Formula, Method, Remark, Static dielectric constant
amorphous Si64H36 at 1.818 g/cm³, r2SCAN meta-GGA, a learned potential made the glass, 9.15